Q: What does r2SCAN meta-GGA give for PdAu3 [I4/mmm]?
A: The crystallographic density Dx is 17.21 g/cm^3, the energy relative to competing phases is -1 meV per atom, the cohesive energy is 3.68 eV per atom and the N(EF) is 0.30 per eV per atom.

Task: estimate the r2SCAN meta-GGA result for orthorhombic Ni6TaTe2 [Cmmm].
Answer: crystallographic density Dx 9.78 g/cm^3, energy relative to competing phases 37 meV per atom, cohesive energy 4.70 eV per atom and N(EF) 0.56 per eV per atom

Q: What does r2SCAN+U give for monoclinic Ni4O5H3F [P2/m]?
A: The crystallographic density Dx is 5.06 g/cm^3 and the energy relative to competing phases is 16 meV per atom.

Q: What does r2SCAN meta-GGA give for cubic AlBa2KO4 [P213]?
A: The crystallographic density Dx is 4.75 g/cm^3 and the cohesive energy is 5.24 eV per atom.

Task: estimate the r2SCAN+U result for triclinic NiCuAsO4 [P-1].
Answer: crystallographic density Dx 4.60 g/cm^3 and energy relative to competing phases 45 meV per atom

Q: What does r2SCAN meta-GGA give for tetragonal Sn8Zn8Au7Ir [P-42m]?
A: The crystallographic density Dx is 10.16 g/cm^3, the energy relative to competing phases is 8 meV per atom, the cohesive energy is 3.04 eV per atom and the N(EF) is 0.32 per eV per atom.

Q: What does r2SCAN meta-GGA give for tetragonal PdNi2Ta [P4/nmm]?
A: The crystallographic density Dx is 12.81 g/cm^3, the energy relative to competing phases is 35 meV per atom, the cohesive energy is 5.69 eV per atom and the N(EF) is 0.39 per eV per atom.

Task: estimate the r2SCAN+U result for trigonal Mo2FeKO8 [P-3m1].
Answer: crystallographic density Dx 3.48 g/cm^3 and energy relative to competing phases -7 meV per atom
In the lab, Mo2FeKO8 (P-3c1) shows a density of 3.36 g/cm³ (directly measured density).

Task: estimate the r2SCAN meta-GGA result for orthorhombic ordered Mg0.5Cd0.5As2 [F222].
Answer: crystallographic density Dx 4.87 g/cm^3, energy relative to competing phases 25 meV per atom and cohesive energy 2.66 eV per atom

Q: What does r2SCAN+rVV10 give for tetragonal NbTlK2CsO3F3 [I4mm]?
A: The crystallographic density Dx is 5.04 g/cm^3, the energy relative to competing phases is 42 meV per atom and the cohesive energy is 4.75 eV per atom.

Task: estimate the r2SCAN+rVV10 result for triclinic V5CrF24 [P-1].
Answer: crystallographic density Dx 3.53 g/cm^3, energy relative to competing phases 36 meV per atom and cohesive energy 4.72 eV per atom

Q: What does r2SCAN+rVV10 give for monoclinic ordered NaHoSn0.5Ge1.5Te4 [Pm]?
A: The crystallographic density Dx is 5.94 g/cm^3 and the energy relative to competing phases is 27 meV per atom.